Computed values

Calculations on rhombohedral InBiSe$_2$ in R3m (uniaxially strained by +1.5% along [1-100]) with rVV10 yield a strain energy per atom of 0.826 meV/atom and a uniaxial stress (tension positive) of 0.578 GPa.

Calculations on monoclinic Mg$_2$CdGeS$_4$ in Cm (+2% isotropic strain within the (001) plane) with r2SCAN+rVV10 yield a strain energy per atom of 6.992 meV/atom and an average in-plane stress (tensile positive) of 2.925 GPa.

With PBEsol+D3(BJ), we obtain for orthorhombic LaSO in Cmce (ε$_{biax}$ = -3.6% in the (010) plane, all other strains zero) a strain energy per atom of 38.28 meV/atom and an average in-plane stress (tensile positive) of -10.00 GPa.

Calculations on trigonal Cd$_2$Hg$_2$STe$_3$ in P3m1 (-0.5% isotropic strain within the (0001) plane) with PBEsol yield a strain energy per atom of 0.371 meV/atom and an average in-plane stress (tensile positive) of -0.374 GPa.

With EAM (force field), we obtain for orthorhombic Fe$_7$Ni in Pmmm (-2.25% isotropic strain within the (001) plane) a strain energy per atom of 15.03 meV/atom and an average in-plane stress (tensile positive) of -9.693 GPa.

With PET-OMat-S (machine-learned potential), we obtain for tetragonal Ti$_3$Ga in I4/mmm (ε$_{biax}$ = +3% in the (001) plane, all other strains zero) a strain energy per atom of 22.28 meV/atom and an average in-plane stress (tensile positive) of 6.844 GPa.

With PET-OMAD-S (machine-learned potential), we obtain for rhombohedral In$_2$Al$_3$N$_3$P$_2$ in R3m (under uniaxial strain of +3% in the [0001] direction, other dimensions fixed) a strain energy per atom of 10.68 meV/atom and a uniaxial stress (tension positive) of 6.927 GPa.

With PET-OMat-S (machine-learned potential), we obtain for ZrTi2NiSi4 in Pm (-3.6% biaxial strain in the (001) plane) a strain energy per atom of 24.91 meV/atom and an average in-plane stress (tensile positive) of -7.310 GPa.

With PBEsol, we obtain for tetragonal BaCrS$_2$ in P4/nmm (+1.5% isotropic strain within the (001) plane) a strain energy per atom of 4.777 meV/atom and an average in-plane stress (tensile positive) of 2.251 GPa.

Calculations on monoclinic In$_2$GaTeSe$_2$ in Cm (uniaxially strained by -1% along [100]) with r2SCAN+D3(BJ) yield a strain energy per atom of 0.612 meV/atom and a uniaxial stress (tension positive) of -0.624 GPa.

Calculations on chalcopyrite-type ZnSnSb$_2$ (uniaxially strained by +1.6% along [110]) with r²SCAN yield a strain energy per atom of 1.720 meV/atom and a uniaxial stress (tension positive) of 1.090 GPa.

Calculations on rhombohedral Pb$_2$Hf$_7$O$_{16}$ in R-3 (+3.6% shear, axes [1-100] and [0001]) with PBEsol yield a strain energy per atom of 4.789 meV/atom and a shear stress component of 3.425 GPa.